| formula | symmetry | system | theory | remark | result |
|---|---|---|---|---|---|
| NbW3Se7Te | P3m1 | neutral W vacancy (site 2 of 3), 48-atom cell, from the pure elements | HSE06 | doubtful: it includes the strain energy of another functional's geometry | E_form 3.7 eV |
| orthorhombic KGa3 | F222, No. 22 | Al_{Ga} center (5-fold site), 1 in 18 | r²SCAN | - | theoretical maximum gap around the Fermi energy 0.377 eV; theoretical E_LUMO − E_HOMO 0.377 eV |
| Ca2AgBiSe4 | P2/m | neutral Ca vacancy (site 2 of 2), 32-atom cell | r²SCAN | doubtful: the moment doesn't fit the electron count, so bands are partly filled on this k-mesh | total magnetic moment per cell 0.844 Bohr magnetons; highest spin moment of any atom 0.102 Bohr magnetons |
| MgSc2Se | R-3m | (11-20) surface, 7.2 Å film | GGA-PBEsol | - | density of states within about 0.2 eV of the Fermi energy 0.881 states/eV per atom |
| SnGeSTe | Pm | neutral Ge vacancy, 32-atom cell, from the pure elements | HSE06 | doubtful: it includes the strain energy of another functional's geometry | E_form -0.9 eV |
| Sr2Ag3AlSn4 | C222 | K substituting for Sr, 1 in 6 | r²SCAN | doubtful: it includes the strain energy of another functional's geometry | substitution energy E_sub 1.3 eV |
| orthorhombic HfRuSi | Pnma, No. 62 | (100) slab, 9.5 Å film | r²SCAN | - | theoretical VBM–CBM gap 0.0 eV |
| monoclinic Pd3NiGe4 | Pm, No. 6 | As_{Ge} center (next to 2 Ge, 2 Ni and 4 Pd), 1 in 16 | r²SCAN | - | cell length a 5.697 Å; cell length b 3.526 Å; cell parameter along the c axis 6.179 Å; average of the 8 shortest interatomic distances from the doping site 2.633 Å; volume change per atom 0.417 % |
| trigonal Mg3CuAl3Ge2 | P31m, No. 157 | Ni_{Ge} center, 1 in 6 | PET-OMat-S (machine-learned potential) | - | substitution energy E_sub -0.4 eV |
| BaRuV2O8 | P-3m1 | (10-10) surface, 14.3 Å film | r²SCAN | - | surface energy σ 1.4 J/m2 |
| monoclinic MnCoNi6 | C2/m, No. 12 | Co_{Mn}⁰ center, 32-atom cell | HSE06 | doubtful: the cells may be in different spin or electronic states, so their differences needn't come from the stated change | total magnetic moment per cell 41.77 Bohr magnetons |
| tetragonal TaNbAl2 | P4/mmm, No. 123 | V_{Nb}⁰ center, 32-atom cell | r²SCAN | - | density of states within about 0.4 eV of the Fermi energy 0.463 states/eV per atom |
| YScCSe | R3m | (11-20) surface, 8.9 Å film | HSE06 | - | theoretical VBM–CBM gap 1.2 eV |
| Hf2NbGe | P4/mmm | (110) surface, 7.4 Å film | r²SCAN | - | surface energy σ 1.8 J/m2 |
| matlockite-type calcium hydride chloride | - | Lu_{Ca} center, 1 in 8 | LDA | doubtful: the moment doesn't fit the electron count, so bands are partly filled on this k-mesh | total magnetic moment per cell 0.775 Bohr magnetons; highest spin moment of any atom 0.235 Bohr magnetons |
| orthorhombic Au6InSn3 | Cmc21, No. 36 | - | GGA-PBEsol | - | cell length a 9.584 Å; cell length b 10.13 Å; cell parameter along the c axis 8.486 Å |
| hexagonal Hf3ZrIn3 | P63/m, No. 176 | - | optB88-vdW | - | density of states within about 0.4 eV of the Fermi energy 0.735 states/eV per atom |
| triclinic Ag3Sn2Sb2 | P-1, No. 2 | - | OFR2 | - | theoretical VBM–CBM gap 0.0 eV |
| cubic YAl3N4 | Pm-3m, No. 221 | - | TPSS | - | theoretical VBM–CBM gap 2.0 eV |
| rhombohedral Fe3Ni5 | R3m, No. 160 | (11-20) slab, 6.2 Å film | GGA-PBEsol | - | density of states within about 0.2 eV of the Fermi energy 1.250 states/eV per atom; spin polarization near the Fermi level -72.04 %; highest spin moment of any atom 2.970 Bohr magnetons |
| tetragonal Zr4N3 | I4/mmm, No. 139 | - | GGA-PBEsol | without LO-TO splitting | highest Γ-point phonon frequency 572 cm^-1 |
| orthorhombic SrCu2Al3 | Cmcm, No. 63 | - | GGA-PBEsol | - | density of states within about 0.4 eV of the Fermi energy 0.246 states/eV per atom |
| In2GaTeSe2 | - | 2D slab | N12 | doubtful | ionization energy 5.2 eV |
| trigonal RaCoO6At | P312, No. 149 | (11-20) slab, 10.4 Å film | GGA-PBEsol | - | E_vac − E_CBM 5.3 eV |